Calculated properties

(001) TaW surface (Cmmm), top layer Ta, then W; DFT-r2SCAN; electron work function: 4.80 eV
CrV2S4 (C2/m), (20-1) surface, ending in S over VS; DFT-r2SCAN; electron work function: 4.80 eV
(110) A15 Nb<sub>3</sub>Te surface, top layer Nb, then Nb and Nb; DFT-r2SCAN; electron work function: 3.51 eV
(0001) ordered Hf<sub>0.5</sub>Zr<sub>0.5</sub>AuGa surface (P-6m2), top layer Hf, then Au; DFT-r2SCAN; electron work function: 3.23 eV
Ba₈AgN₂(010) slab (No. 12), terminated by 2 Ba over Ba₄AgN₂; r2SCAN+rVV10; electron work function: 2.35 eV
Zr5Sn3 (P63/mcm), (10-11) surface, ending in half a plane of Zr over Sn; DFT-r2SCAN; electron work function: 3.60 eV
(001) BaAgSn<sub>3</sub> surface (I4mm), top layer Ba, then Sn; DFT-r2SCAN; electron work function: 1.95 eV
PrAs (Fm-3m), (100) surface, ending in PrAs over PrAs; r2SCAN+rVV10; electron work function: 3.91 eV
(111) copper(I) hexafluoroantimonate surface (Fm-3m), top layer a half-occupied layer of Cu, then 3 F; DFT-r2SCAN; electron work function: 5.57 eV
Nb2Cr2C3 (C2/m), (100) surface, ending in C over Nb; DFT-r2SCAN; electron work function: 5.40 eV
Pt3Al (I4/mcm), (110) surface, ending in Pt over 2 Pt; DFT-r2SCAN; electron work function: 5.30 eV
(110) LiRhIn<sub>2</sub> surface (Fm-3m), top layer LiRhIn<sub>2</sub>, then LiRhIn<sub>2</sub>; DFT-r2SCAN; electron work function: 4.16 eV
(01-1) BiFeOTe<sub>2</sub> surface (P1), top layer Te, then Bi; DFT-r2SCAN; electron work function: 4.60 eV
MgRu2O6 (P321), (10-11) surface, ending in O (out of RuO3) over Ru; DFT-r2SCAN; electron work function: 5.97 eV
(100) YCoC<sub>2</sub> surface (Amm2), top layer a half-occupied layer of Y, then CoC<sub>2</sub>; DFT-r2SCAN; electron work function: 2.28 eV
(110) YRu<sub>4</sub>B<sub>4</sub> surface (I4<sub>1</sub>/acd), top layer B, then Ru; DFT-r2SCAN; electron work function: 4.36 eV
YFe4Al8 (I4/mmm), (100) surface, ending in YAl4 over Al; DFT-r2SCAN; electron work function: 4.20 eV
(001) Nb<sub>3</sub>B<sub>4</sub> surface (Immm), top layer Nb, then B; DFT-r2SCAN; electron work function: 3.93 eV [lab value: Nb3B4 (Immm): work function = 3.89 eV (298 K)]
HfPtAl (P-62c), (11-22) surface, ending in PtAl over Hf; DFT-r2SCAN; electron work function: 4.49 eV
(102) LaPdGa<sub>6</sub> surface (P4/mmm), top layer Ga, then Ga and Ga; DFT-r2SCAN; electron work function: 4.35 eV
(100) Sr<sub>2</sub>NiPt<sub>3</sub>Al<sub>4</sub> surface (P-4m2), top layer SrNiPtAl<sub>2</sub>, then SrPt<sub>2</sub>Al<sub>2</sub>; DFT-r2SCAN; electron work function: 3.64 eV
La2Pd2AsPO2 (P4mm), (101) surface, ending in As over PdO; DFT-r2SCAN; electron work function: 4.15 eV
(131) LaCuGe<sub>2</sub> surface (Cmcm), top layer Cu, then Ge; DFT-r2SCAN; electron work function: 3.79 eV
HfRh4Zn2Ga (P4/mmm), (001) surface, ending in 2 Rh over HfZn; DFT-r2SCAN; electron work function: 4.26 eV
(101) Hf<sub>2</sub>Pd surface (I4/mmm), top layer a half-occupied layer of Pd, then Hf; DFT-r2SCAN; electron work function: 4.01 eV
(111) MgHfRhIr surface (F-43m), top layer a half-occupied layer of Rh, then Hf; DFT-r2SCAN; electron work function: 3.85 eV
(10-11) Ti<sub>2</sub>CO surface (R3m), top layer Ti, then O; DFT-r2SCAN; electron work function: 3.18 eV
(111) CaIr<sub>2</sub>B<sub>2</sub> surface (Fddd), top layer Ca, then B; DFT-r2SCAN; electron work function: 3.47 eV
(10-12) EuMn<sub>2</sub>As<sub>2</sub> surface (P-3m1), top layer a half-occupied layer of Eu, then Mn; DFT-r2SCAN; electron work function: 2.62 eV
(10-11) TiCr<sub>3</sub>Al<sub>2</sub>C<sub>2</sub> surface (P3m1), top layer Al, then Cr and C; DFT-r2SCAN; electron work function: 4.47 eV
(011) WMo<sub>2</sub>Al surface (Ama2), top layer Mo, then WMoAl; DFT-r2SCAN; electron work function: 4.13 eV
(001) Ni<sub>5</sub>Pt surface (C2/m), top layer 3 Ni, then Ni<sub>2</sub>Pt; DFT-r2SCAN; electron work function: 4.81 eV